Computed values

r2SCAN on r2SCAN+rVV10 geometries gives a freestanding (001)-oriented ZrO2 thin film 3 cation layers thick, cut from the ferroelectric orthorhombic Pca2_1 phase (polar c axis, F⁻ adsorption on the positive face and F-for-O substitution on the negative face, 1 of each per 27 Å² surface cell) (remark: not checked against measurements) a surface formation energy (mean of both faces, relative to the crystal and free HF and H2O at 0 K) of 0.98 J/m^2, a relative energy (references: monoclinic P21/c bulk, free HF and free H2O, 0 K) of 596.9 meV per cation, a bulk energy of the parent phase with respect to monoclinic P21/c bulk of 50.0 meV per cation and an E_vac at the face with positive polarisation charge referenced to E_vac at the face with negative polarisation charge of -1.38 eV.
one-shot HSE06 on r2SCAN+rVV10 orbitals and geometries gives a free-standing (110) film of 2 cation layers cut from tetragonal (P42/nmc) Hf0.5Zr0.5O2 (indexed on a 3.6 × 3.6 × 5.2 Å cell, Hf and Zr in alternate planes, bare, held to its symmetry) (remark: not checked against measurements; keeps its phase only while its symmetry is held) a surface formation energy (mean of both faces) of 2.93 J/m^2 and an energy measured from that of the bulk P21/c monoclinic structure of 2525.4 meV per cation.
HSE06 on r2SCAN+rVV10 geometries gives a free-standing (112) film of 8 cation layers cut from tetragonal (P42/nmc) HfO2 (indexed on a 3.6 × 3.6 × 5.2 Å cell, at +1.5% biaxial strain, bare) (remark: not checked against measurements; it may have no barrier to the lower form; only metastable) a surface formation energy (mean of both faces, relative to the equally strained crystal) of 1.64 J/m^2, an energy difference ΔE relative to the undeformed monoclinic (P21/c) bulk crystal of 645.5 meV per cation and an abs(E_vac(top face) − E_vac(bottom face)) of 0.83 eV.